Calculated properties

At the r2SCAN+rVV10 level, BiS6Sc3 (space group C2/c, #15) shows an electron effective mass for density of states calculations of 1.77 m₀, a m*_DOS,h of 1.62 m₀, a smallest vertical gap to the next band up among states near the conduction band edge of 0.00 eV, a m*e along the lightest axis of 0.68 m₀, a m*e along the heaviest axis of 1.64 m₀ and a splitting between the spin-up and spin-down conduction band minima of 0.00 eV.

At the r2SCAN+rVV10 level, zinc gallate spinel shows an electron effective mass for density of states calculations of 0.26 m₀, a m*_DOS,h of 13.07 m₀, a smallest vertical gap to the next band up among states near the conduction band edge of 3.51 eV, a m*e along the lightest axis of 0.27 m₀, a m*e along the heaviest axis of 0.27 m₀ and a splitting between the spin-up and spin-down conduction band minima of 0.00 eV.

At the r2SCAN level, defect chalcopyrite mercury gallium selenide (space group I-4, #82) shows an electron effective mass for density of states calculations of 0.14 m₀, a m*_DOS,h of 1.32 m₀, a smallest vertical gap to the next band up among states near the conduction band edge of 1.40 eV, a m*e along the lightest axis of 0.13 m₀, a m*e along the heaviest axis of 0.22 m₀ and a splitting between the spin-up and spin-down conduction band minima of 0.00 eV.

According to r2SCAN+rVV10, KAlO2 (potassium aluminate) (space group Fd-3m, #227) has an electron effective mass for density of states calculations of 0.45 m₀, a m*_DOS,h of 10.92 m₀, a smallest vertical gap to the next band up among states near the conduction band edge of 3.22 eV, a m*e along the lightest axis of 0.45 m₀, a m*e along the heaviest axis of 0.45 m₀ and a splitting between the spin-up and spin-down conduction band minima of 0.00 eV.

At the r2SCAN+rVV10 level, monazite-type lanthanum arsenate shows an electron effective mass for density of states calculations of 0.54 m₀, a m*_DOS,h of 3.55 m₀, a smallest vertical gap to the next band up among states near the conduction band edge of 0.41 eV, a m*e along the lightest axis of 0.53 m₀, a m*e along the heaviest axis of 0.59 m₀ and a splitting between the spin-up and spin-down conduction band minima of 0.00 eV.

At the r2SCAN+rVV10 level, orthorhombic bismuth metasilicate (space group Cmc21, #36) shows an electron effective mass for density of states calculations of 1.11 m₀, a m*_DOS,h of 2.33 m₀, a smallest vertical gap to the next band up among states near the conduction band edge of 0.96 eV, a m*e along the lightest axis of 0.39 m₀, a m*e along the heaviest axis of 6.50 m₀ and a splitting between the spin-up and spin-down conduction band minima of 0.00 eV.

At the r2SCAN+rVV10 level, β-silver metavanadate (space group Cm, #8) shows an electron effective mass for density of states calculations of 6.80 m₀, a m*_DOS,h of 12.28 m₀, a smallest vertical gap to the next band up among states near the conduction band edge of 0.02 eV, a m*e along the lightest axis of 2.58 m₀, a m*e along the heaviest axis of 9.97 m₀ and a splitting between the spin-up and spin-down conduction band minima of 0.00 eV.

At the r2SCAN level, CaCu2S2 (space group P-3m1, #164) shows an electron effective mass for density of states calculations of 0.23 m₀, a m*_DOS,h of 1.49 m₀, a smallest vertical gap to the next band up among states near the conduction band edge of 0.86 eV, a m*e along the lightest axis of 0.21 m₀, a m*e along the heaviest axis of 0.25 m₀ and a splitting between the spin-up and spin-down conduction band minima of 0.00 eV.

According to r2SCAN, Al2GaInO6 (space group C2/c, #15) has an electron effective mass for density of states calculations of 0.35 m₀, a m*_DOS,h of 3.03 m₀, a smallest vertical gap to the next band up among states near the conduction band edge of 2.65 eV, a m*e along the lightest axis of 0.34 m₀, a m*e along the heaviest axis of 0.38 m₀ and a splitting between the spin-up and spin-down conduction band minima of 0.00 eV.

At the a calculation of effective masses (r2SCAN on HSE06's structure, without spin-orbit coupling) level, PbB4O7 (lead tetraborate) (space group Pmn21, #31) shows an electron effective mass for density of states calculations of 0.64 m₀, a m*_DOS,h of 2.10 m₀, an avg. mh* of 2.02 m₀, a smallest vertical gap to the next band up among states near the conduction band edge of 0.81 eV, a m*e along the lightest axis of 0.64 m₀ and a m*e along the heaviest axis of 0.69 m₀.

At the r2SCAN, without spin-orbit coupling, at 300 K level, CaAl2Si2-type As2BaMg2 (space group P-3m1, #164) shows an electron effective mass for density of states calculations of 1.29 m₀ and a m*_DOS,h of 1.36 m₀.

According to r2SCAN+rVV10, without spin-orbit coupling, at 300 K, AsBiTe3 (space group P21/m, #11) has an electron effective mass for density of states calculations of 0.97 m₀ and a m*_DOS,h of 1.93 m₀.